Computed values

When ordered Zr0.4Ti0.6 [Cm] is calculated with r2SCAN+rVV10, the N(E) within ~0.4 eV of EF is 1.093 states/eV per atom. When BiCu4As2PS4 [Pm] is calculated with LDA, the N(E) within ~0.4 eV of EF is 0.141 states/eV per atom. When the Ga2InAsSb2(11-20) surface [P3m1] (film thickness 4.3 Å) is calculated with PBEsol, the mean NN distance is 2.547 angstrom, the film thickness t from the outermost nuclear positions is 2.784 angstrom and the minimum interatomic distance is 2.443 angstrom. We ran PBEsol on the (11-20) surface of ScGaAlN3 [P3m1] (8.1 Å film) and found that its surface energy per unit area is 1.66 J m-2.